Simulation summary

Cu₃(AsO₄)₂ (P1̄, triclinic) (300 K) was studied in DFT (r2SCAN), where its median group velocity vg of the heat carriers in the most thermally resistive direction equals 1.2 km s⁻¹ and its median τ of heat-carrying phonons along the direction of lowest κ equals 9.4 ps.
Within DFT (r2SCAN), MgTiN2 (Pnma) (at 600 K) is found to have a median group velocity vg of the heat carriers in the most thermally resistive direction of 3.6 km s⁻¹ and a median τ of heat-carrying phonons along the direction of lowest κ of 9.0 ps.
Within r2SCAN+rVV10, tetragonal TlSe (I4/mcm) (at 300 K) is found to have a median velocity of phonons carrying heat along the best-conducting direction of 1.2 km s⁻¹ and a median lifetime of heat-carrying phonons along the direction of highest thermal conductivity of 2.6 ps.
Within r2SCAN+U, BaNiO₂ (Cmcm, orthorhombic) (300 K) is found to have a median group velocity vg of the heat carriers in the most thermally resistive direction of 1.8 km s⁻¹ and a median τ of heat-carrying phonons along the direction of lowest κ of 3.2 ps.
Pd2CrO6 (P-1) (at 600 K) was studied in r2SCAN+rVV10, where its median group velocity vg of the heat carriers in the most thermally resistive direction equals 1.6 km s⁻¹ and its median τ of heat-carrying phonons along the direction of lowest κ equals 14 ps.
Within DFT (r2SCAN), Mg₂OSe (Pmmn, orthorhombic) (600 K) is found to have a median group velocity vg of the heat carriers in the most thermally resistive direction of 2.6 km s⁻¹ and a median τ of heat-carrying phonons along the direction of lowest κ of 4.8 ps.
BaCo₂(AsO₄)₂ (R3̄, rhombohedral) (300 K) was studied in r2SCAN+U, where its median group velocity vg of the heat carriers in the most thermally resistive direction equals 1.5 km s⁻¹ and its median τ of heat-carrying phonons along the direction of lowest κ equals 9.9 ps.
orthorhombic Ga₂Se₃ (300 K) was studied in r2SCAN+rVV10, where its median group velocity vg of the heat carriers in the most thermally resistive direction equals 1.3 km s⁻¹ and its median τ of heat-carrying phonons along the direction of lowest κ equals 32 ps.
LaInTe₂ (Amm2, orthorhombic) (300 K) was studied in r2SCAN+rVV10, where its median velocity of phonons carrying heat along the best-conducting direction equals 1.4 km s⁻¹ and its median lifetime of heat-carrying phonons along the direction of highest thermal conductivity equals 3.7 ps.
Within DFT (r2SCAN), Ga5P3Se2S (Pmm2) (at 600 K) is found to have a median group velocity vg of the heat carriers in the most thermally resistive direction of 1.7 km s⁻¹ and a median τ of heat-carrying phonons along the direction of lowest κ of 31 ps.
VNICl₃ (P1̄, triclinic) (300 K) was studied in r2SCAN+U+rVV10, where its median velocity of phonons carrying heat along the best-conducting direction equals 1.4 km s⁻¹ and its median lifetime of heat-carrying phonons along the direction of highest thermal conductivity equals 7.6 ps.
Within r2SCAN+rVV10, NaSnN (P6₃mc, hexagonal) (300 K) is found to have a median velocity of phonons carrying heat along the best-conducting direction of 2.3 km s⁻¹ and a median lifetime of heat-carrying phonons along the direction of highest thermal conductivity of 13 ps.
Bi₂GeSe₄ (R3m, rhombohedral) (300 K) was studied in r2SCAN+rVV10, where its median velocity of phonons carrying heat along the best-conducting direction equals 1.1 km s⁻¹ and its median lifetime of heat-carrying phonons along the direction of highest thermal conductivity equals 8.1 ps.
Within DFT (r2SCAN), SrCu₂O₃ (Cmmm, orthorhombic) (600 K) is found to have a median group velocity vg of the heat carriers in the most thermally resistive direction of 2.0 km s⁻¹ and a median τ of heat-carrying phonons along the direction of lowest κ of 3.1 ps.
ScPSe₂S₂ (P1̄, triclinic) (600 K) was studied in r2SCAN+rVV10, where its median velocity of phonons carrying heat along the best-conducting direction equals 1.8 km s⁻¹ and its median lifetime of heat-carrying phonons along the direction of highest thermal conductivity equals 6.0 ps.
Within DFT (r2SCAN), Al₄TiO₈ (C2/m, monoclinic) (600 K) is found to have a median velocity of phonons carrying heat along the best-conducting direction of 4.0 km s⁻¹ and a median lifetime of heat-carrying phonons along the direction of highest thermal conductivity of 1.6 ps.
AuCrS₄ (P2/m, monoclinic) (300 K) was studied in DFT (r2SCAN), where its median velocity of phonons carrying heat along the best-conducting direction equals 2.3 km s⁻¹ and its median lifetime of heat-carrying phonons along the direction of highest thermal conductivity equals 34 ps.
Within DFT (r2SCAN), AgScTe2O8 (Cmmm) (at 300 K) is found to have a median group velocity vg of the heat carriers in the most thermally resistive direction of 2.0 km s⁻¹ and a median τ of heat-carrying phonons along the direction of lowest κ of 4.5 ps.
ZnIn2TeS3 (P2/m) (at 300 K) was studied in r2SCAN+rVV10, where its median velocity of phonons carrying heat along the best-conducting direction equals 1.5 km s⁻¹ and its median lifetime of heat-carrying phonons along the direction of highest thermal conductivity equals 30 ps.
BaErCuS₃ (Cmcm, orthorhombic) (300 K) was studied in DFT (r2SCAN), where its median group velocity vg of the heat carriers in the most thermally resistive direction equals 1.4 km s⁻¹ and its median τ of heat-carrying phonons along the direction of lowest κ equals 16 ps.
Within DFT (r2SCAN), ω-Ti (600 K) is found to have a median velocity of phonons carrying heat along the best-conducting direction of 3.1 km s⁻¹ and a median lifetime of heat-carrying phonons along the direction of highest thermal conductivity of 4.0 ps.
orthorhombic NaMnO₂ (600 K) was studied in r2SCAN+U, where its median group velocity vg of the heat carriers in the most thermally resistive direction equals 3.1 km s⁻¹ and its median τ of heat-carrying phonons along the direction of lowest κ equals 4.7 ps.
SrFe(PO₄)F₂ (P2₁/c, monoclinic) (300 K) was studied in r2SCAN+U, where its median velocity of phonons carrying heat along the best-conducting direction equals 1.4 km s⁻¹ and its median lifetime of heat-carrying phonons along the direction of highest thermal conductivity equals 0.94 ps.
Within r2SCAN+rVV10, HfGeTe₄ (Cmc2₁, orthorhombic) (300 K) is found to have a median velocity of phonons carrying heat along the best-conducting direction of 1.4 km s⁻¹ and a median lifetime of heat-carrying phonons along the direction of highest thermal conductivity of 21 ps.